cubic boron nitride, interstitial K, ground-state configuration along the migration path by DFT (r2SCAN) (remark: a rival form or path lies close; not checked against measurements) → relaxation volume in charge state +1 with the Fermi level at the valence band maximum 19.5 Å3, charge-state +1 relaxation volume, Fermi level pinned to the conduction band edge 20.0 Å3
cubic Y2O3 (space group Ia-3), Bi on Y's site, in its lowest form at each charge by hybrid DFT (HSE06) (remark: not checked against measurements) → relaxation volume in charge state -2 with the Fermi level at the valence band maximum 16.8 Å3, charge-state -2 relaxation volume, Fermi level pinned to the conduction band edge 7.5 Å3, minimum dE_f/dε over defect orientations for biaxial tensile strain in the (001) plane, q = -2, EF at the VBM -167 meV/%, max. slope of formation energy vs. (001) biaxial tensile strain across orientational variants of the defect, q = -2, EF = VBM -155 meV/%, lowest slope of formation energy vs. tensile strain among defect orientations, uniaxial stress along [110], charge -2, Fermi level at the valence band maximum -80 meV/%, max. dE_f/dε over orientations (uniaxial stress ∥ [110], tensile ε > 0, q = -2, EF = E_VBM) -45 meV/%
zinc-blende AlAs (space group F-43m), Te on As's site next to a vacancy of Al, in its lowest form at each charge by DD-r²SCAN (remark: not checked against measurements) → relaxation volume in charge state -1 with the Fermi level at the valence band maximum 0.3 Å3, charge-state -1 relaxation volume, Fermi level pinned to the conduction band edge 3.2 Å3, minimum dE_f/dε over defect orientations for biaxial tensile strain in the (001) plane, q = -1, EF at the VBM -10 meV/%, max. slope of formation energy vs. (001) biaxial tensile strain across orientational variants of the defect, q = -1, EF = VBM 3 meV/%, lowest slope of formation energy vs. tensile strain among defect orientations, uniaxial stress along [110], charge -1, Fermi level at the valence band maximum -27 meV/%, max. dE_f/dε over orientations (uniaxial stress ∥ [110], tensile ε > 0, q = -1, EF = E_VBM) 16 meV/%
rutile tin(IV) oxide (space group P4₂/mnm), Ni-on-Sn substitution, lowest-energy configuration for each charge state by DFT (r2SCAN) (remark: the spin is unsure; not checked against measurements) → relaxation volume in charge state -1 with the Fermi level at the valence band maximum -4.2 Å3, charge-state -1 relaxation volume, Fermi level pinned to the conduction band edge -12.7 Å3
β-trisilicon tetranitride, vacancy–Ti complex (V_{N}–Ti_{Si}), lowest-energy configuration for each charge state by hybrid DFT (HSE06) (remark: not checked against measurements) → relaxation volume in charge state +1 with the Fermi level at the valence band maximum 0.5 Å3, charge-state +1 relaxation volume, Fermi level pinned to the conduction band edge 2.7 Å3, sensitivity of the defect formation energy to biaxial tensile strain in the (001) plane, charge state +1, electron chemical potential at the VBM 9 meV/%, lowest slope of formation energy vs. tensile strain among defect orientations, uniaxial stress along [100], charge +1, Fermi level at the valence band maximum -62 meV/%, max. dE_f/dε over orientations (uniaxial stress ∥ [100], tensile ε > 0, q = +1, EF = E_VBM) 58 meV/%
monoclinic hafnium(IV) oxide (space group P2₁/c), Sn–S complex (Sn_{Hf}–S_{O}), lowest-energy configuration for each charge state by DFT (r2SCAN) (remark: not checked against measurements) → relaxation volume in charge state -2 with the Fermi level at the valence band maximum 18.3 Å3, charge-state -2 relaxation volume, Fermi level pinned to the conduction band edge 16.6 Å3, sensitivity of the defect formation energy to biaxial tensile strain in the (001) plane, charge state -2, electron chemical potential at the VBM -527 meV/%, strain derivative of the defect formation energy under uniaxial tension along [100], charge state -2, Fermi level at the VBM -162 meV/%
rhombohedral LaAlO3 (space group R-3c), N on O's site next to a vacancy of La, in its lowest form at each charge by hybrid DFT (HSE06) (remark: rough, as the host's stress is far from linear; not checked against measurements) → relaxation volume in charge state +1 with the Fermi level at the valence band maximum 3.1 Å3, charge-state +1 relaxation volume, Fermi level pinned to the conduction band edge 1.6 Å3
zinc-blende GaP (space group F-43m), N on P's site next to Si on Ga's site, in its lowest form at each charge by DD-r²SCAN (remark: not checked against measurements) → relaxation volume ΔV_rel of the 0 charge state -23.6 Å3, dE_f/dε for biaxial strain in the (001) plane, tension positive, q = 0 153 meV/%, strain derivative of the defect formation energy for uniaxial stress along [110] (tensile strain positive), charge state 0, minimum over defect orientations 75 meV/%, strain derivative of the defect formation energy for uniaxial stress along [110] (tensile strain positive), charge state 0, maximum over defect orientations 76 meV/%
gallium mononitride, vacancy–Fe complex (V_{Ga}–Fe_{Ga}), lowest-energy configuration for each charge state by DD-r²SCAN (remark: the spin is unsure; not checked against measurements) → relaxation volume in charge state -1 with the Fermi level at the valence band maximum 3.6 Å3, charge-state -1 relaxation volume, Fermi level pinned to the conduction band edge -2.4 Å3, sensitivity of the defect formation energy to biaxial tensile strain in the (001) plane, charge state -1, electron chemical potential at the VBM -37 meV/%, lowest slope of formation energy vs. tensile strain among defect orientations, uniaxial stress along [100], charge -1, Fermi level at the valence band maximum -17 meV/%, max. dE_f/dε over orientations (uniaxial stress ∥ [100], tensile ε > 0, q = -1, EF = E_VBM) -9 meV/%
titanium diboride (space group P6/mmm), one F atom captured by the Ti monovacancy, F at a site neighboring 1 B by DFT (r2SCAN) (remark: rough, from a coarse k-mesh) → relaxation volume ΔV_rel 3.6 Å3
bixbyite diindium trioxide, Zn–Hf complex (Zn_{In}–Hf_{In}), lowest-energy configuration for each charge state by DD-r²SCAN (remark: not checked against measurements) → relaxation volume ΔV_rel of the 0 charge state -4.9 Å3, minimum dE_f/dε over defect orientations for biaxial tensile strain in the (001) plane, charge state 0 51 meV/%, (dE_f/dε_∥)_max over orientations, (001) biaxial strain, tension positive, q = 0 68 meV/%, strain derivative of the defect formation energy for uniaxial stress along [110] (tensile strain positive), charge state 0, minimum over defect orientations 14 meV/%, strain derivative of the defect formation energy for uniaxial stress along [110] (tensile strain positive), charge state 0, maximum over defect orientations 33 meV/%
elemental silicon, Bi-vacancy complex (V_{Si}–Bi_{Si}), lowest-energy configuration for each charge state by DFT (r2SCAN) (remark: the spin is unsure) → relaxation volume in charge state -1 with the Fermi level at the valence band maximum -1.1 Å3, charge-state -1 relaxation volume, Fermi level pinned to the conduction band edge 1.7 Å3, sensitivity of the defect formation energy to biaxial tensile strain in the (001) plane, charge state -1, electron chemical potential at the VBM 8 meV/%, lowest slope of formation energy vs. tensile strain among defect orientations, uniaxial stress along [110], charge -1, Fermi level at the valence band maximum 2 meV/%, max. dE_f/dε over orientations (uniaxial stress ∥ [110], tensile ε > 0, q = -1, EF = E_VBM) 5 meV/%
Ta2AlC (space group P63/mmc), N trapped at a vacancy of C, N next to 6 Ta by DFT (r2SCAN) (remark: rough, from a coarse k-mesh) → relaxation volume ΔV_rel -2.5 Å3
TiAlN₂ (space group I4₁/amd), interstitial He, other low-energy He position, 1 Al + 2 N coordination, distance to nearest ideal Al site 0.95 Å by DFT (r2SCAN) (remark: rough, from a coarse k-mesh) → relaxation volume ΔV_rel 8.0 Å3
α-quartz germanium(IV) oxide (space group P3₁21), Y–Al complex (Y_{Ge}–Al_{Ge}), lowest-energy configuration for each charge state by hybrid DFT (HSE06) (remark: the pair may not be bound; not checked against measurements) → relaxation volume in charge state -2 with the Fermi level at the valence band maximum 24.6 Å3, charge-state -2 relaxation volume, Fermi level pinned to the conduction band edge 6.7 Å3, sensitivity of the defect formation energy to biaxial tensile strain in the (001) plane, charge state -2, electron chemical potential at the VBM -107 meV/%, lowest slope of formation energy vs. tensile strain among defect orientations, uniaxial stress along [100], charge -2, Fermi level at the valence band maximum -60 meV/%, max. dE_f/dε over orientations (uniaxial stress ∥ [100], tensile ε > 0, q = -2, EF = E_VBM) -3 meV/%
theta-aluminum(III) oxide, Hf–Ga complex (Hf_{Al}–Ga_{Al}), lowest-energy configuration for each charge state by hybrid DFT (HSE06) (remark: not checked against measurements) → relaxation volume in charge state +1 with the Fermi level at the valence band maximum 13.4 Å3, charge-state +1 relaxation volume, Fermi level pinned to the conduction band edge 20.7 Å3, sensitivity of the defect formation energy to biaxial tensile strain in the (001) plane, charge state +1, electron chemical potential at the VBM -267 meV/%, strain derivative of the defect formation energy under uniaxial tension along [100], charge state +1, Fermi level at the VBM -61 meV/%